First-principles data

L12 TaCo3 (Pm-3m, no. 221) / PET-OMat-S (machine-learned potential) / longitudinal speed of sound in a polycrystal 5.581 km/s / transverse speed of sound in a polycrystal 3.113 km/s / elastic Debye temperature 450.5 K
CdZnSi2O6 (R3, no. 146) / GGA-PBEsol (remark: doubtful) / hole mass (harmonic mean over directions) 2.027 m_e
Ge2BiSb3Te8 (Pm, no. 6), biaxial ε∥ = +2%, (001) plane / rev-vdW-DF2 / longest distance from Ge to its first shell of neighbours 2.903 Å / strain normal to the (001) plane -2.139 %
spinel MgIn2O4 / PET-MAD-S 1.6 (machine-learned potential) / bulk modulus 150 GPa
Sn4SiGe3 (Cm), +3% biaxial strain in the (001) plane, other dimensions held / GGA-PBEsol / mean distance to the nearest neighbour 2.606 Å / shortest distance from Si to its first shell of neighbours 2.516 Å / longest distance from Si to its first shell of neighbours 2.667 Å
NiBi2S2Te2, 2D form / GGA-PBEsol / net moment 0.3 μB/atom
Y2Sc3N5 (R-3m, no. 166) / LDA / volume 12 Å³/atom
AgSn2SbBr8 (P4mm, no. 99) / LDA (remark: doubtful: it includes the strain energy of another functional's geometry) / energy of formation -0.7 eV/atom
Pd (Fm-3m), at 1.5 GPa / GGA-PBE / density of states within about 0.2 eV of the Fermi level 2.238 states/eV per atom / mean Fermi velocity 2.840 10⁵ m/s
BiRuO3 (R3c, no. 161), -1.5% strain applied along the [0001] axis / SevenNet-l3i5 (machine-learned potential) / energy relative to the unstrained cell 0.586 meV/atom / uniaxial stress, positive in tension -1.025 GPa
ZrSiO4 (P21/c) / MACE-MPA-0+D3(BJ) (machine-learned potential) / energy of formation -3.1 eV/atom; vs measured: ZrSiO4 (phase not stated): formation enthalpy = -2033 kJ/mol (298 K)
cubic perovskite CdTiO3 / GGA-PBEsol / energy of formation -2.2 eV/atom; vs measured: CdTiO3 (phase not stated): formation enthalpy = -1231.8 kJ/mol (298 K)